Relaxed structures from a DFT study of these cases:
- the sublimation La2(C2H12B2N)6(s) → La2(C2H12B2N)6(g) (C2H12B2N has SMILES [BH3-][N+]([BH3-])(C)C); molecular crystal, hypothetical packing copied from the Y analogue
- the sublimation 1/2 La2(C2H12B2N)6(s) → LaB6C6H36N3(g) (C2H12B2N has SMILES [BH3-][N+]([BH3-])(C)C); molecular crystal, hypothetical packing copied from the Y analogue
- solid La2(C2H12B2N)6 (C2H12B2N has SMILES [BH3-][N+]([BH3-])(C)C); molecular crystal, hypothetical packing copied from the Y analogue
- gaseous La2(C2H12B2N)6 (C2H12B2N has SMILES [BH3-][N+]([BH3-])(C)C); hypothetical packing copied from the Y analogue
- gaseous LaB6C6H36N3, the monomer of La2(C2H12B2N)6 (C2H12B2N has SMILES [BH3-][N+]([BH3-])(C)C); hypothetical packing copied from the Y analogue

They can include metastable forms, forms that only their symmetry keeps from distorting, and reference structures, such as a clean host or a free molecule. Many lattices were held, and may come from another functional.

The crystal (La2(C2H12B2N)6), relaxed in rev-vdW-DF2 with the lattice free:
{"group": "Pna2_1", "cell": {"a": 28.6, "b": 14.035, "c": 9.386}, "sites": [["B", "4a", 0.0037, 0.7523, 0.8155], ["B", "4a", 0.0091, 0.2189, 0.8374], ["B", "4a", 0.0279, 0.4118, 0.2212], ["B", "4a", 0.0439, 0.0666, 0.9542], ["B", "4a", 0.1198, 0.1434, 0.3123], ["B", "4a", 0.1333, 0.3387, 0.9465], ["B", "4a", 0.1549, 0.7378, 0.3333], ["B", "4a", 0.179, 0.7492, 0.8044], ["B", "4a", 0.1842, 0.5716, 0.4265], ["B", "4a", 0.1968, 0.1365, 0.1677], ["B", "4a", 0.2132, 0.9069, 0.7014], ["B", "4a", 0.215, 0.3365, 0.8261], ["C", "4a", 0.0145, 0.3829, 0.481], ["C", "4a", 0.0335, 0.9371, 0.3297], ["C", "4a", 0.037, 0.0816, 0.6892], ["C", "4a", 0.0522, 0.6036, 0.8248], ["C", "4a", 0.0991, 0.6057, 0.3907], ["C", "4a", 0.1386, 0.9055, 0.8427], ["C", "4a", 0.1414, 0.3576, 0.6843], ["C", "4a", 0.1494, 0.59, 0.1843], ["C", "4a", 0.1653, 0.9921, 0.2918], ["C", "4a", 0.1685, 0.4855, 0.8376], ["C", "4a", 0.197, 0.1211, 0.4339], ["C", "4a", 0.2118, 0.8754, 0.9641], ["H", "4a", 0.0077, 0.651, 0.0622], ["H", "4a", 0.0088, 0.7615, 0.4545], ["H", "4a", 0.0146, 0.4606, 0.4969], ["H", "4a", 0.0151, 0.3859, 0.1001], ["H", "4a", 0.0152, 0.7494, 0.2427], ["H", "4a", 0.0158, 0.77, 0.6911], ["H", "4a", 0.0164, 0.1092, 0.5993], ["H", "4a", 0.0249, 0.4976, 0.2309], ["H", "4a", 0.025, 0.0918, 0.0678], ["H", "4a", 0.03, 0.791, 0.8992], ["H", "4a", 0.0304, 0.0152, 0.3265], ["H", "4a", 0.0367, 0.219, 0.3351], ["H", "4a", 0.04, 0.0035, 0.6807], ["H", "4a", 0.0471, 0.9805, 0.9511], ["H", "4a", 0.0489, 0.2538, 0.8306], ["H", "4a", 0.0502, 0.3546, 0.4908], ["H", "4a", 0.0512, 0.9157, 0.4288], ["H", "4a", 0.0523, 0.526, 0.8429], ["H", "4a", 0.054, 0.9118, 0.238], ["H", "4a", 0.0658, 0.6192, 0.7176], ["H", "4a", 0.0692, 0.3865, 0.2402], ["H", "4a", 0.0721, 0.1136, 0.6869], ["H", "4a", 0.0725, 0.6399, 0.3235], ["H", "4a", 0.0745, 0.6396, 0.9038], ["H", "4a", 0.0836, 0.1033, 0.9478], ["H", "4a", 0.0933, 0.5283, 0.3932], ["H", "4a", 0.0937, 0.3763, 0.9443], ["H", "4a", 0.0961, 0.1079, 0.2148], ["H", "4a", 0.0968, 0.6351, 0.499], ["H", "4a", 0.1024, 0.124, 0.4267], ["H", "4a", 0.1056, 0.3864, 0.6834], ["H", "4a", 0.1187, 0.8937, 0.744], ["H", "4a", 0.1193, 0.8734, 0.9321], ["H", "4a", 0.1226, 0.2313, 0.2955], ["H", "4a", 0.1234, 0.627, 0.118], ["H", "4a", 0.1276, 0.7785, 0.2548], ["H", "4a", 0.1281, 0.2524, 0.9233], ["H", "4a", 0.1339, 0.5192, 0.8282], ["H", "4a", 0.1399, 0.2798, 0.6709], ["H", "4a", 0.1428, 0.9825, 0.8609], ["H", "4a", 0.143, 0.5126, 0.183], ["H", "4a", 0.1456, 0.9659, 0.3846], ["H", "4a", 0.1462, 0.9743, 0.1939], ["H", "4a", 0.1493, 0.7669, 0.4572], ["H", "4a", 0.15, 0.3494, 0.066], ["H", "4a", 0.1571, 0.7121, 0.9005], ["H", "4a", 0.1581, 0.7374, 0.6897], ["H", "4a", 0.1619, 0.3895, 0.5974], ["H", "4a", 0.1757, 0.1217, 0.0565], ["H", "4a", 0.1787, 0.0913, 0.5268], ["H", "4a", 0.1789, 0.5974, 0.5524], ["H", "4a", 0.1794, 0.4858, 0.4181], ["H", "4a", 0.1836, 0.5023, 0.942], ["H", "4a", 0.1846, 0.6049, 0.1424], ["H", "4a", 0.1915, 0.5125, 0.753], ["H", "4a", 0.1917, 0.8894, 0.5888], ["H", "4a", 0.193, 0.8414, 0.053], ["H", "4a", 0.1958, 0.7533, 0.2957], ["H", "4a", 0.1995, 0.1989, 0.4445], ["H", "4a", 0.2001, 0.9585, 0.2892], ["H", "4a", 0.2022, 0.2235, 0.1847], ["H", "4a", 0.2129, 0.2485, 0.8395], ["H", "4a", 0.2157, 0.9523, 0.9839], ["H", "4a", 0.2174, 0.9924, 0.7162], ["H", "4a", 0.2184, 0.7127, 0.7966], ["H", "4a", 0.224, 0.5946, 0.3855], ["H", "4a", 0.2324, 0.0907, 0.4278], ["H", "4a", 0.2352, 0.372, 0.9308], ["H", "4a", 0.2356, 0.3583, 0.7179], ["H", "4a", 0.2364, 0.0989, 0.16], ["H", "4a", 0.2467, 0.8434, 0.9539], ["H", "4a", 0.2474, 0.369, 0.1951], ["La", "4a", 0.0646, 0.2433, 0.0906], ["La", "4a", 0.2289, 0.7363, 0.5407], ["N", "4a", 0.0036, 0.64, 0.8362], ["N", "4a", 0.0139, 0.1068, 0.8264], ["N", "4a", 0.1466, 0.626, 0.3331], ["N", "4a", 0.164, 0.38, 0.824], ["N", "4a", 0.1704, 0.0978, 0.3015], ["N", "4a", 0.1854, 0.8599, 0.8292]]}

A free molecule (12 B, 12 C, 72 H, 2 La and 6 N atoms), relaxed in rev-vdW-DF2:
104
pbc="F F F"
H 1.298 -5.479 3.879
H 0.056 -4.199 3.701
H 0.591 -4.688 5.339
H 2.822 -4.106 6.1
H 3.917 -3.187 5.019
H 3.526 -4.894 4.639
H 4.115 4.15 3.548
H 4.133 3.172 2.047
H 5.571 3.177 3.116
H 4.012 3.045 5.704
H 5.469 2.072 5.276
H 3.957 1.255 5.784
H -5.571 -3.177 -3.116
H -4.133 -3.172 -2.047
H -4.115 -4.15 -3.548
H -4.012 -3.045 -5.704
H -3.957 -1.255 -5.784
H -5.469 -2.072 -5.276
H -3.526 4.894 -4.639
H -3.917 3.187 -5.019
H -2.822 4.106 -6.1
H -0.591 4.688 -5.339
H -0.056 4.199 -3.701
H -1.298 5.479 -3.879
H -3.32 2.526 1.743
H -1.551 2.795 1.63
H -2.268 2.268 3.186
H -3.132 0 3.409
H -3.041 -1.125 2.015
H -4.183 0.258 1.968
H 2.268 -2.268 -3.186
H 1.551 -2.795 -1.63
H 3.32 -2.526 -1.743
H 4.183 -0.258 -1.968
H 3.041 1.125 -2.015
H 3.132 0 -3.409
H 2.831 -4.307 2.243
H 1.032 -2.287 6.002
H 1.903 3.145 4.252
H 5.648 0.648 3.163
H -1.903 -3.145 -4.252
H -5.648 -0.648 -3.163
H -1.032 2.287 -6.002
H -2.831 4.307 -2.243
H 0.13 0.96 1.569
H 3.252 -1.081 0.343
H -3.252 1.081 -0.343
H -0.13 -0.96 -1.569
H 3.322 -2.421 2.732
H 1.439 -2.86 2.114
H 0.46 -1.774 4.145
H 2.314 -1.3 4.821
H 1.887 1.143 4.415
H 1.987 2.019 2.587
H 4.013 0.677 1.994
H 3.971 -0.242 3.803
H -1.987 -2.019 -2.587
H -1.887 -1.143 -4.415
H -3.971 0.242 -3.803
H -4.013 -0.677 -1.994
H -2.314 1.3 -4.821
H -0.46 1.774 -4.145
H -3.322 2.421 -2.732
H -1.439 2.86 -2.114
H -0.542 0.416 3.375
H -0.536 -0.904 1.867
H 1.262 -1.301 0.34
H 2.064 0.529 0.229
H -2.064 -0.529 -0.229
H -1.262 1.301 -0.34
H 0.542 -0.416 -3.375
H 0.536 0.904 -1.867
C 0.913 -4.537 4.298
C 3.133 -3.955 5.056
C 4.472 3.216 3.09
C 4.37 2.114 5.239
C -4.472 -3.216 -3.09
C -4.37 -2.114 -5.239
C -3.133 3.955 -5.056
C -0.913 4.537 -4.298
C -2.335 2.182 2.092
C -3.195 -0.08 2.314
C 2.335 -2.182 -2.092
C 3.195 0.08 -2.314
N 1.972 -3.496 4.249
N 3.914 2.052 3.826
N -3.914 -2.052 -3.826
N -1.972 3.496 -4.249
N -2.133 0.759 1.69
N 2.133 -0.759 -1.69
B 2.424 -3.279 2.744
B 1.405 -2.141 4.856
B 2.329 2.113 3.777
B 4.435 0.708 3.158
B -2.329 -2.113 -3.777
B -4.435 -0.708 -3.158
B -1.405 2.141 -4.856
B -2.424 3.279 -2.744
B -0.715 0.284 2.16
B 2.195 -0.647 -0.128
B -2.195 0.647 0.128
B 0.715 -0.284 -2.16
La 1.854 -0.455 2.544
La -1.854 0.455 -2.544

A free molecule (12 B, 12 C, 72 H, 2 La and 6 N atoms), relaxed in rev-vdW-DF2:
104
pbc="F F F"
H 2.315 4.218 4.126
H 1.535 3.793 2.57
H 3.201 4.455 2.572
H 5.036 3.098 3.41
H 4.707 1.447 4.029
H 4.148 2.87 4.963
H 3.392 -5.135 3.379
H 3.127 -5.415 1.618
H 1.862 -4.613 2.605
H 5.198 -4.238 1.13
H 5.453 -3.955 2.894
H 5.44 -2.575 1.752
H -3.392 5.135 -3.379
H -1.862 4.613 -2.605
H -3.127 5.415 -1.618
H -5.44 2.575 -1.752
H -5.453 3.955 -2.894
H -5.198 4.238 -1.13
H -4.707 -1.447 -4.029
H -5.036 -3.098 -3.41
H -4.148 -2.87 -4.963
H -2.315 -4.218 -4.126
H -3.201 -4.455 -2.572
H -1.535 -3.793 -2.57
H 3.152 0.434 -4.059
H 2.023 -0.875 -3.583
H 3.465 -0.536 -2.571
H 3.242 2.479 -2.763
H 3.566 1.524 -1.268
H 2.196 2.671 -1.319
H -3.465 0.536 2.571
H -2.023 0.875 3.583
H -3.152 -0.434 4.059
H -2.196 -2.671 1.319
H -3.566 -1.524 1.268
H -3.242 -2.479 2.763
H 1.748 1.968 5.101
H 4.01 2.576 1.109
H 3.15 -3.508 -0.136
H 3.804 -2.795 4.393
H -3.15 3.508 0.136
H -3.804 2.795 -4.393
H -4.01 -2.576 -1.109
H -1.748 -1.968 -5.101
H 0.5 -0.774 -1.657
H -1.231 -2.167 4.241
H 1.231 2.167 -4.241
H -0.5 0.774 1.657
H 2.461 0.387 4.096
H 0.944 1.485 3.319
H 2.152 1.802 1.193
H 3.744 0.728 1.843
H 3.374 -1.675 0.669
H 1.673 -2.735 0.981
H 2.048 -2.33 3.55
H 3.719 -1.297 3.051
H -1.673 2.735 -0.981
H -3.374 1.675 -0.669
H -3.719 1.297 -3.051
H -2.048 2.33 -3.55
H -3.744 -0.728 -1.843
H -2.152 -1.802 -1.193
H -2.461 -0.387 -4.096
H -0.944 -1.485 -3.319
H 2.026 -0.339 -0.463
H 0.487 0.969 -0.609
H -0.052 -0.613 3.778
H -0.065 -2.263 2.598
H 0.065 2.263 -2.598
H 0.052 0.613 -3.778
H -2.026 0.339 0.463
H -0.487 -0.969 0.609
C 2.488 3.818 3.115
C 4.314 2.469 3.952
C 2.944 -4.73 2.459
C 5.003 -3.557 1.972
C -2.944 4.73 -2.459
C -5.003 3.557 -1.972
C -4.314 -2.469 -3.952
C -2.488 -3.818 -3.115
C 2.687 -0.086 -3.208
C 2.785 1.958 -1.91
C -2.687 0.086 3.208
C -2.785 -1.958 1.91
N 3.025 2.435 3.211
N 3.537 -3.4 2.16
N -3.537 3.4 -2.16
N -3.025 -2.435 -3.211
N 1.886 0.885 -2.413
N -1.886 -0.885 2.413
B 1.983 1.529 3.996
B 3.258 1.868 1.75
B 2.906 -2.814 0.829
B 3.274 -2.409 3.374
B -2.906 2.814 -0.829
B -3.274 2.409 -3.374
B -3.258 -1.868 -1.75
B -1.983 -1.529 -3.996
B 1.185 0.151 -1.216
B -0.752 -1.532 3.326
B 0.752 1.532 -3.326
B -1.185 -0.151 1.216
La 1.622 -0.507 2.001
La -1.622 0.507 -2.001

A free molecule (6 B, 6 C, 36 H, 1 La and 3 N atoms), relaxed in rev-vdW-DF2:
52
pbc="F F F"
H -2.565 -3.201 -4.074
H -1.377 -3.588 -2.468
H -0.747 -2.303 -3.914
H -3.543 -0.945 -4.197
H -1.957 -0.139 -4.043
H -3.315 0.358 -2.971
H -4.084 -1.196 -1.228
H -3.274 -2.796 -1.069
H -4.298 -2.463 -2.493
H 0.649 -3.646 3.63
H -0.726 -3.094 2.624
H -0.629 -2.591 4.342
H 1.074 -1.014 5.046
H 2.226 -0.348 3.845
H 2.348 -2.069 4.329
H 1.383 4.614 -2.046
H 1.821 2.97 -2.607
H 3.066 4.001 -1.833
H 1.252 5.087 0.324
H 2.936 4.479 0.54
H 1.598 3.796 1.517
H -0.36 -0.526 -2.124
H 2.356 -2.868 1.952
H -0.922 -0.147 3.784
H -0.61 3.749 -0.76
H 3.714 2.181 -0.192
H -1.812 0.047 -0.887
H -1.006 -1.767 -0.69
H 2.222 -0.94 1.407
H 0.803 -2.271 0.829
H -1.06 -0.729 1.869
H 0.375 0.592 2.443
H -0.217 2.315 0.594
H -0.078 1.912 -1.386
H 2.314 1.036 -1.072
H 2.201 1.455 0.911
B -1.705 -2.771 -3.316
C -2.837 -0.489 -3.489
C -3.595 -2.02 -1.774
C -0.045 -2.815 3.438
C 1.654 -1.237 4.139
C 2 3.728 -1.834
C 1.871 4.203 0.535
N -2.405 -1.524 -2.513
N 0.728 -1.607 3.032
N 1.628 3.167 -0.506
B -1.383 -0.941 -1.541
B 1.588 -1.958 1.74
B -0.284 -0.407 2.791
B 0.087 2.789 -0.522
B 2.537 1.903 -0.199
La 0.4 0.028 0.088

A free molecule (6 B, 6 C, 36 H, 1 La and 3 N atoms), relaxed in rev-vdW-DF2:
52
pbc="F F F"
H 4.276 0.507 -1.648
H 4.445 1.681 -3.301
H 3.159 0.105 -3.301
H 3.838 3.595 -1.879
H 3.678 2.583 -0.417
H 2.349 3.71 -0.867
H 1 3.222 -2.863
H 1.372 1.746 -3.826
H 2.518 3.116 -3.831
H -2.24 -3.254 -3.342
H -1.613 -1.579 -3.434
H -3.38 -1.857 -3.303
H -4.321 -2.695 -1.23
H -3.25 -3.024 0.169
H -3.174 -4.086 -1.272
H 0.715 1.563 4.961
H 1.793 0.547 3.954
H 0.879 -0.2 5.303
H -1.688 1.313 4.793
H -1.527 -0.449 5.143
H -2.386 0.103 3.67
H 2.14 0.593 -0.24
H -0.683 -3.865 -1.464
H -3.625 -0.283 -1.348
H -0.448 2.506 2.926
H -0.049 -2.025 3.815
H 0.618 1.78 -0.729
H 1.037 0.194 -1.863
H -0.764 -2.678 0.154
H 0.016 -1.987 -1.589
H -1.654 0.048 -1.526
H -2.427 -0.658 0.217
H -1.258 1.15 1.682
H 0.754 1.329 1.823
H 0.977 -1.178 2.307
H -1.039 -1.377 2.192
B 3.712 0.965 -2.631
C 3.13 3.034 -1.253
C 1.801 2.552 -3.218
C -2.389 -2.221 -2.996
C -3.327 -3.054 -0.926
C 0.849 0.567 4.515
C -1.552 0.315 4.352
N 2.526 1.949 -2.069
N -2.278 -2.174 -1.511
N -0.276 0.28 3.584
B 1.57 1.115 -1.22
B -0.848 -2.728 -1.087
B -2.531 -0.684 -1.025
B -0.31 1.399 2.459
B -0.087 -1.167 2.963
La -0.027 -0.344 0.227

A free molecule (6 B, 6 C, 36 H, 1 La and 3 N atoms), relaxed in rev-vdW-DF2:
52
pbc="F F F"
H 0.648 -3.779 -1.031
H -0.035 -2.437 0.301
H 0.743 -1.82 -1.466
H -2.228 -3.087 -3.472
H -0.731 -4.033 -3.126
H -0.627 -2.282 -3.497
H -3.177 -3.822 -1.366
H -2.276 -3.553 0.16
H -1.679 -4.764 -1.018
H -3.254 1.842 3.545
H -2.701 0.341 4.377
H -3.256 0.276 2.675
H -0.595 1.415 4.919
H -1.151 2.918 4.091
H 0.395 2.145 3.616
H 3.649 1.565 -3.288
H 3.373 -0.041 -2.54
H 4.676 1.016 -1.911
H 3.08 3.579 -2.064
H 4.111 3.032 -0.688
H 2.392 3.455 -0.414
H -1.408 -0.461 -1.959
H -0.555 -0.867 3.834
H -1.965 2.999 1.706
H 1.218 2.2 -3.072
H 3.859 0.808 0.471
H -3.205 -1.36 -1.908
H -2.19 -1.087 -0.196
H 0.568 -0.036 2.389
H -1.198 -0.92 1.932
H -1.989 1.238 0.736
H -0.227 2.126 1.202
H 0.451 2.085 -1.218
H 0.938 0.398 -2.231
H 2.412 -0.388 -0.25
H 1.934 1.304 0.759
B 0.087 -2.712 -0.907
C -1.23 -3.059 -3.01
C -2.178 -3.79 -0.907
C -2.729 0.884 3.421
C -0.63 1.957 3.963
C 3.666 0.999 -2.345
C 3.101 3.009 -1.123
N -1.361 -2.734 -1.564
N -1.341 1.134 2.948
N 2.701 1.6 -1.384
B -2.102 -1.337 -1.408
B -0.591 -0.258 2.788
B -1.395 1.938 1.577
B 1.249 1.582 -2.031
B 2.751 0.788 -0.019
La 0 0 0
